Calculated properties

[PBE+D3] AlGa2PAs2(1 0 0) [I-4m2], film thickness 4.0 Å: CBM depth below vacuum = 3.72 eV